With r²SCAN+rVV10 with independent particles and HSE06's gap, we obtain for Zn9Ga4Te11 (Pm) a difference in optical absorption threshold between polarizations of 1.09 eV, a high-frequency dielectric constant ε_∞ in the independent-particle approximation of 8.98, a maximum theoretical power conversion efficiency (PCE) of a solar absorber layer 500 nm thick of 19.1 % and an α(589 nm) of 3.83 per μm.
Calculations on BaHf₂O₆Yb (Pmn2₁, orthorhombic) (temperature: 300) with r2SCAN yield a c-axis lattice thermal conductivity at room temperature from the Boltzmann transport equation with r2SCAN of 3.66 W/(m K).